| Crystal | Symmetry | Case | measured | Functional | Remark | Result |
|---|---|---|---|---|---|---|
| InGaZnO4 | P2/m | N on O's site next to Sn on Ga's site, Ga and Zn ordered in rows, charge +1, spin 1/2, on the O site with 2 Ga and 2 Zn at a mean 2.03 Å, about C1 symmetry, nucleus: Zn with 4 O at 1.93 to 2.04 Å, 2.52 Å from the atom with the most spin | - | HSE06 | the isotropic part lacks core polarization | smallest-magnitude principal value of the ⁶⁷Zn hyperfine tensor -13.8 MHz; principal component of A(⁶⁷Zn) with the second-largest absolute value -20.2 MHz; ⁶⁷Zn A-tensor principal value (largest by magnitude) -21.5 MHz |
| amorphous In-Zn-O with In:Zn = 1:5 | - | O atom (of a hydroxyl; neighbours Zn at 2.00 Å (which has 5 O), Zn at 2.00 Å (4 O), Zn at 2.02 Å (4 O); H at 1.022 Å; 1.02 Å from the defect) at interstitial H (charge +1; as a hydroxyl; nearest metals Zn at 2.4 Å, Zn at 2.4 Å, Zn at 2.4 Å, Zn at 2.5 Å and Zn at 2.5 Å) | - | HSE06 on r2SCAN geometries | such values missed their lab check; a learned potential made the glass | nuclear quadrupole coupling constant C_Q of ¹⁷O -3.23 MHz; η_Q 0.57 |
| Al7BN8 | Cm, No. 8 | Zr_B defect, chemically ordered alloy | - | DD-RSH-CAM | - | nearest-neighbour Zr–N distance, charge state -2 2.08 Å; off-center distance of the Zr dopant, charge state -2 0.31 Å |
| the aqueous cleavage of the Hf-O bond of Hf(OH)3-OZr(OH)3 (a cluster model of doped or mixed HfO2) by HCl | - | 3 further explicit waters, etchant at 1 mol/L, its parts already together, a path on which the metal first binds the new group | - | ωB97M-V/SMD//B3LYP-D4 | this method missed its lab check; the metal has fewer neighbors than in many solids, so may react far more easily than its film; the metal may hold too few waters; ωB97M-V's barriers on metals are below measured ones; forms with a further bridge, which can be much lower, were left out | activation free energy at 25 °C (largest rise from the reactants or any earlier minimum) 82.0 kJ/mol; decadic logarithm of the Eyring–Polanyi rate per bond in s⁻¹ at 25 °C with the pre-formed etchant complex at 1 mol dm⁻³ -1.6 |
| perovskite SrTiO3 with 1 Zn for Sr in 4 formula units | - | stress-free, space group Pm, pseudocubic axes a ≤ b ≤ c | - | PBEsol | not checked against measurements | length of lattice vector a 3.808 Å; unit cell parameter b 3.841 Å; c-axis lattice constant 3.994 Å; V_f.u. 58.38 Å^3; average M–X–M angle between connected octahedra 156.6 deg; largest absolute difference between a cell angle and 90° 1.9 deg |
| zinc-blende GaP | F-43m | Cr on Ga's site | GaP (F-43m): defect level above the valence band = 0.5 eV (for Cr, donor (0/+), substitutional on cation site), defect level above the valence band = 1.12 eV (for Cr, single acceptor (0/-)), defect level below the conduction band = 1.2 eV (for Cr, acceptor, one of two levels) | HSE06 | less sure for a partly filled d or f shell; this method missed its lab check | donor level (+1/0) above E_v 0.22 eV; donor level (+1/0) below E_c 2.04 eV; acceptor level (0/−1) above E_v 1.00 eV; acceptor level (0/−1) below E_c 1.26 eV |
| Mn at the Σ5 (310)[001] symmetric tilt grain boundary in fcc Cu | - | substituting for Cu, 1.24 solute atoms per nm² | - | LDA + Landauer transport | the same calculation in r2SCAN missed its lab check on pure metals' clean boundaries; the functionals differ widely on the added resistance; what a magnetic solute adds depends strongly on the functional; may not be converged | additional specific resistance due to the solute 0.036 fΩ m²; resistance-area product 0.184 fΩ m²; mean electron reflection probability 17.4 %; Landauer–Büttiker conductance per unit area 0.9473 ×10¹⁵ S/m² |
| pristine (-111) facet of m-HfO2 | - | surface Hf atom (bonded to 6 O, and to N of the adsorbate; 1.2 Å below the adsorbate-free surface's top heavy atom) beside reacted SiH2(NHtBu)2 (split into C4H12NSi (on Hf and O) and C4H10N (on Hf)), surface coverage 0.76 nm⁻² | - | r2SCAN+rVV10 | other products may be lower | smallest bond length d(Hf–O) 2.09 Å; maximum Hf–O bond length 2.38 Å; Hf–N bond length to the adsorbate 2.09 Å |
| pristine NiAl (110) facet | - | surface Al atom (bonded to 6 Ni and 3 Al, and to Cl and W of the adsorbate; 0.1 Å above the adsorbate-free surface's top heavy atom) beside reacted WCl6 (split into Cl4W (on Al and Ni) and 2 × Cl (on Al and Ni)), surface coverage 1.08 nm⁻² | - | PBEsol ΔSCF on r2SCAN+rVV10 geometries | its lab check passed, but had no case like this; its calibration, in a metal, may not carry over; other products may be lower | Fermi-referenced Al 2p3/2 XPS binding energy calibrated to a single measured peak 72.93 eV |
| aqueous conversion of [In(C2H3O2)(H2O)5]²⁺ (octahedral, singlet, ligand bound by 1 carboxyl O) to [In(C2H3O2)(H2O)4]²⁺ (octahedral, singlet, ligand bound by 2 carboxyl O) | - | balanced by liquid water; ligand, in any protonation state: acetate | - | ωB97M-V/SMD//B3LYP-D4 with no outer waters | not checked against measurements | Gibbs energy change under standard-state conditions at 25 °C 9.0 kJ/mol |
| H2O2 adsorbed on bare AlN(10-10) | - | coverage 1.08 per nm², intact | - | HSE06-D3//r2SCAN+rVV10 | not checked against measurements; at best metastable, as a reacted form is lower in r2SCAN+rVV10 | E_slab+ads − E_slab − E_ads,free -1.79 eV |
| Ta(110) (clean surface) | - | ordered monolayer of the carboxylic acid C19H38O2 (R-COOH → RCOO* + ½ H2, R = octadecyl), Γ = 3.72 molecules nm⁻², 2/cell | - | optB88-vdW on rev-vdW-DF2 geometries | not checked against measurements; a carboxylate has bent over, and binds through its carbon too | reaction energy per molecule relative to the uncoated surface and gas-phase molecules (negative = favorable) -4.91 eV |